First-principles data

## a free-standing (011) film of 8 cation layers cut from polar orthorhombic (Pca21) ZrO2, polar axis c, 1×2 cell, with 1 × (O²⁻ added on the positive face and O²⁻ taken off on the negative face) per 76 Å² cell
r²SCAN+rVV10 results
remark: not checked against measurements
surface energy (mean of both faces): 1.78 J/m2
energy relative to the bulk monoclinic (P21/c) phase: 561.0 meV per cation
energy of the crystal that it was cut from relative to the bulk monoclinic (P21/c) phase: 34.8 meV per cation
vacuum level at the polarization's positive face minus that at its negative face: -0.23 eV

## a free-standing (101) film of 5 cation layers cut from tetragonal (P42/nmc) Hf0.5Zr0.5O2, indexed on a 3.6 × 3.6 × 5.2 Å cell, Hf and Zr in alternate planes, at -3% biaxial strain, bare
r²SCAN+rVV10 results
remark: not checked against measurements
surface energy (mean of both faces, relative to the equally strained crystal): 1.39 J/m2
energy relative to the bulk monoclinic (P21/c) phase without strain: 475.5 meV per cation
energy of the equally strained crystal that it was cut from relative to the bulk monoclinic (P21/c) phase without strain: 106.5 meV per cation
vacuum level at the polarization's positive face minus that at its negative face: -0.56 eV

## a free-standing (001) film of 6 cation layers cut from polar orthorhombic (Pca21) HfO2, polar axis c, 1×2 cell, with 2 × (OH⁻ added on the positive face and H⁺ added on the negative face) per 52 Å² cell
HSE06 on r²SCAN+rVV10 geometries results
remark: not checked against measurements
surface energy (mean of both faces, relative to the crystal and free H2O at 0 K): 1.18 J/m2
energy relative to the bulk monoclinic (P21/c) phase and free H2O at 0 K: 394.8 meV per cation
energy of the crystal that it was cut from relative to the bulk monoclinic (P21/c) phase: 72.4 meV per cation

## freestanding rutile-type TiO2 (P42/mnm) nanosheet with (100) faces and a thickness of 6 cation layers, 3 adsorbed NH3 per face in a 2×2 cell (54 Å²)
r²SCAN+rVV10 results
remark: not checked against measurements
surface energy (mean of both faces, relative to the crystal and free NH3 at 0 K): 0.12 J/m2

## a free-standing (100) film of 6 cation layers cut from θ (C2/m) Al2O3, indexed on a 11.8 × 2.9 × 5.6 Å cell, in-plane lattice relaxed, with areas as cut, bare
HSE06 on r²SCAN+rVV10 geometries results
remark: not checked against measurements
surface energy (mean of both faces): 0.65 J/m2
energy relative to the bulk α (corundum, R-3c) phase: 155.2 meV per cation
energy of the crystal that it was cut from relative to the bulk α (corundum, R-3c) phase: 44.9 meV per cation
magnitude of the difference between its faces' vacuum levels: 0.00 eV

## molybdenum disilicide, (2 2 -1) surface, C11b structure, unreconstructed, vicinal to (110), third lowest-energy edge termination in PBEsol at midway chemical potentials, whose least coordinated atom is Mo with 5 neighbours, with 1 fewer Si atom per period than the crystal and its terraces would have
PBEsol results
remark: not checked against measurements
surface energy (chemical potentials midway between the pure elements' limits): 2.76 J/m2

## orthorhombic Rh2Si (Pnma, orthorhombic), (111) facet, outer planes as cut: Si/Si/Rh/Rh at depths of 0.0/0.2/0.3/0.5 Å, axes: 5.5 × 3.9 × 7.4 Å
rev-vdW-DF2 results
remark: not checked against measurements
surface energy (at mid-range chemical potentials): 2.27 J/m2
surface energy (Si-poor limit): 2.48 J/m2
surface energy (Si-rich limit): 2.06 J/m2

## hexagonal niobium disilicide (P6_422, hexagonal), (10-10) facet, outer planes as cut: Nb/Si2/Si/Nb2 at depths of 0.0/0.7/1.3/2.1 Å
r²SCAN+rVV10//rev-vdW-DF2 results
remark: not checked against measurements
surface energy (at mid-range chemical potentials): 2.81 J/m2

## orthorhombic scandium monosilicide (Cmcm, orthorhombic), (111) facet, outer planes as cut: Si/Sc/Sc/Si at depths of 0.0/0.1/0.7/0.9 Å, axes: 4.0 × 9.9 × 3.7 Å
r²SCAN+rVV10//rev-vdW-DF2 results
remark: not checked against measurements
surface energy: 1.47 J/m2

## cubic cobalt disilicide (Fm-3m, cubic), (111) facet, outer planes as cut: Co/Si/Si/Co at depths of 0.0/0.8/2.3/3.1 Å
optB88-vdW//rev-vdW-DF2 results
remark: not checked against measurements
surface energy (at mid-range chemical potentials): 2.76 J/m2

## orthorhombic platinum silicide (Pnma, orthorhombic), (101) facet, outer planes as cut: Si/Pt2/Pt/Pt at depths of 0.0/0.2/1.7/1.8 Å, axes: 5.7 × 3.6 × 6.0 Å
rev-vdW-DF2 results
remark: not checked against measurements
surface energy (at mid-range chemical potentials): 1.78 J/m2
surface energy (Si-poor limit): 1.64 J/m2
surface energy (Si-rich limit): 1.93 J/m2

## hexagonal ruthenium (P6_3/mmc, hexagonal), (10-12) facet, vicinal, unreconstructed, terrace plane: (10-11), terrace termination: short d12, edge termination: 2nd lowest PBEsol energy, min. CN: 7 (Ru)
r²SCAN+rVV10 on rescaled PBEsol geometries results
remark: not checked against measurements; run without spin, though a magnetic state lies lower
surface energy: 3.76 J/m2

## tetragonal vanadium trialuminide (I4/mmm, tetragonal), (102) facet, axes: 3.8 × 3.8 × 8.3 Å
rev-vdW-DF2 results
remark: not checked against measurements
surface energy: 2.15 J/m2

## wurtzite AlN (11-20) slab model (space group P63mc, 10 cation layers, no substrate), clean slab with optimized in-plane lattice vectors, areas as cleaved
r²SCAN on r²SCAN+rVV10 geometries results
remark: not checked against measurements
surface energy (mean of both faces): 2.54 J/m2
energy relative to the bulk wurtzite (P63mc) phase: 422.9 meV per cation
magnitude of the difference between its faces' vacuum levels: 0.00 eV

## substrate-free (100) film of beta-Ga2O3 (C2/m) made up of 6 cationic layers, orientation referred to a 12.2 Å × 3.0 Å × 5.8 Å cell, 2×1 periodic cell, after adsorption of 1 H2O per 35 Å² on each face
r²SCAN+rVV10 results
remark: this method missed its lab check
surface energy (mean of both faces, relative to the crystal and free H2O at 0 K): 0.54 J/m2
energy change from the bare film (per H2O taken up, negative if favorable): -0.777 eV